{"formula": "ordered Cd₀.₅Zn₀.₅Se", "sg": "No. 8", "case": "hydrogen interstitial defect (Hᵢ), in the growth that favours it most", "xc": "r2SCAN+rVV10 with HSE06 band edges", "formation energy with Fermi level in mid gap [eV]": 1.74}
{"formula": "Heusler Ni₂ZrSn(100) surface", "case": "top layer 2 Ni, then ZrSn", "xc": "r²SCAN", "work function [eV]": 4.43}
{"formula": "magnesium orthosilicate", "sg": "No. 164", "case": "silicon self-interstitial (Siᵢ)", "xc": "HSE", "remark": "further charges may be stable", "transition level above valence band (+4/+2) [eV]": 3.10, "transition level below conduction band (+4/+2) [eV]": 3.56, "transition level above valence band (+2/+1) [eV]": 4.70, "transition level below conduction band (+2/+1) [eV]": 1.96, "transition level above valence band (+1/0) [eV]": 5.03, "transition level below conduction band (+1/0) [eV]": 1.64}
{"formula": "cristobalite-type boron arsenate", "case": "nitrogen substitutional on oxygen (N(O))", "xc": "HSE", "remark": "further charges may be stable", "transition level above valence band (+3/+2) [eV]": 1.07, "transition level below conduction band (+3/+2) [eV]": 5.79, "transition level above valence band (+2/+1) [eV]": 1.08, "transition level below conduction band (+2/+1) [eV]": 5.78, "transition level above valence band (+1/0) [eV]": 1.43, "transition level below conduction band (+1/0) [eV]": 5.43}
{"formula": "Co₂Mn₀.₅Hf₀.₅Sn", "sg": "No. 225", "case": "statistically disordered mixed crystal", "xc": "r²SCAN", "mean nearest neighbour distances (Co–Mn) [Å]": 2.63, "mean nearest neighbour distances (Co–Hf) [Å]": 2.65}
{"formula": "In₀.₂₃₃Ca₀.₇₆₇Te", "sg": "No. 225", "case": "statistically disordered mixed crystal", "xc": "r2SCAN+rVV10", "mixing energy [meV/atom]": 52.1, "interaction parameter [eV per shared site]": 0.582, "density [g/cm³]": 4.85, "volume above Vegard's law [%]": 1.0}
{"formula": "MgGa₂SiN₄", "sg": "No. 121", "case": "aluminum substitutional on silicon (Al(Si)), in the growth that favours it most", "xc": "r2SCAN with HSE06 band edges", "formation energy with Fermi level in mid gap [eV]": 0.80}
{"formula": "ZnRh₂Se₄", "sg": "No. 227", "case": "vacancy on the zinc sublattice (V(Zn))", "xc": "r2SCAN with HSE06 band edges", "remark": "further charges may be stable", "unpaired electrons (charge +1)": 1, "unpaired electrons (charge 0)": 2, "unpaired electrons (charge -1)": 1, "unpaired electrons (charge -2)": 0.00}
{"formula": "K-phase YSiO₂N", "sg": "No. 15", "xc": "r2SCAN with HSE06 band edges", "remark": "By its imaginary polar vibration the perfect crystal would distort at 0 K, and these numbers are for the undistorted form", "p type limit above valence band [eV]": 2.53, "n type limit below conduction band [eV]": 1.70}
{"formula": "IGZO", "sg": "No. 10", "case": "vacancy–tin complex (V(Zn)–Sn(In)), an ordered alloy", "xc": "HSE", "remark": "the host may rearrange around Sn_In–v_Zn(+1); Sn_In–v_Zn can rearrange into a lower defect; shallow levels aren't counted", "highest stable charge [e]": 1}
{"formula": "monoclinic gallium oxide", "case": "chlorine interstitial defect (Clᵢ)", "xc": "HSE", "transition level above valence band (+1/-1) [eV]": 2.84, "transition level below conduction band (+1/-1) [eV]": 1.37}
{"formula": "theta-alumina", "case": "nitrogen–fluorine complex (N(O)–F(O))", "xc": "PBE0", "binding energy (positive if they attract) (F_O(+1) + N_O(+1) → F_O–N_O(+2)) [eV]": -0.48, "binding energy (positive if they attract) (F_O(+1) + N_O(0) → F_O–N_O(+1)) [eV]": 0.06, "binding energy (positive if they attract) (F_O(+1) + N_O(-1) → F_O–N_O(0)) [eV]": 0.88, "binding energy (positive if they attract) (F_O(-1) + N_O(-1) → F_O–N_O(-2)) [eV]": 0.11}